Calculated properties

* chalcopyrite LiInTe2 (I-42d): r²SCAN and r²SCAN+rVV10 static dielectric constant 9 [measured: static permittivity = 7.9 (tetragonal)]